Q: What does BEEF-vdW give for BPt3 (P2221)?
A: The electronic DOS in a window of about ±0.4 eV centered on the Fermi energy is 0.468 states/eV per atom.

Q: What does r²SCAN give for a neutral missing Ag atom (v_Ag) (site 1 of 3) in Ag4Ba2GaZn3 (P-4m2) (simulation box of 30 atoms)?
A: The average outward relaxation of the first-neighbor shell around the defect is 0.011 angstrom and the max. displacement of host atoms is 0.178 angstrom.

Q: What does r2SCAN+D4 give for Bi5SbTe9 (Cm)?
A: The direction-averaged hole mass mh (harmonic mean) is 0.187 m₀.

Task: estimate the r2SCAN-L result for an Ir-for-Hf substitution (Ir_Hf) in Hf2S (P63/mmc) (1 out of 16) (remark: doubtful: it includes the strain energy of another functional's geometry).
Answer: substitution energy 0.50 eV

Q: What does rVV10 give for a two-dimensional crystal of SeSn2Te2 (R-3m) (1L)?
A: The E_f is -0.17 eV atom⁻¹.

Task: estimate the r²SCAN result for a neutral missing Cu atom (v_Cu) (site 1 of 5) in Cu10ScZr (Pmmm) (simulation box of 24 atoms).
Answer: electronic DOS in a window of about ±0.4 eV centered on the Fermi energy 0.596 states/eV per atom

Task: estimate the r2SCAN+D4 result for AlGa2InO6 (R-3).
Answer: me* 0.29 m₀

Q: What does N12 give for an Y-for-Mg substitution (Y_Mg) (6-fold site) in Mg3Nb6O11 (P-3m1) (1 out of 6) (remark: doubtful: it includes the strain energy of another functional's geometry)?
A: The substitution energy is -0.28 eV.

Task: estimate the PBEsol result for neutral Fe on the Ga site (Fe_Ga) in CFeGaMn2 (P4/mmm) (simulation box of 30 atoms).
Answer: electronic DOS in a window of about ±0.4 eV centered on the Fermi energy 0.959 states/eV per atom, degree of spin polarisation around EF -20.15 %, cell spin magnetic moment 25.26 Bohr magnetons and maximum atom-resolved spin moment 3.186 Bohr magnetons

Q: What does HSE06 give for a (100) slab of Bi2SSc2Sr2 (I4/mmm) (12.2-Å-thick slab)?
A: The electronic DOS in a window of about ±0.2 eV centered on the Fermi energy is 0.581 states/eV per atom.

Q: What does HSE06 give for Al4C6Nb3 (R-3m)?
A: The electronic DOS in a window of about ±0.4 eV centered on the Fermi energy is 0.178 states/eV per atom.

Q: What does PBEsol+SOC give for the (010) surface of TiCoSi (P21/m) (3.6 Å film)?
A: The electronic DOS in a window of about ±0.2 eV centered on the Fermi energy is 0.898 states/eV per atom, the maximum atom-resolved spin moment is 0.526 Bohr magnetons and the maximum on-site orbital magnetic moment (absolute value) is 0.002 Bohr magnetons.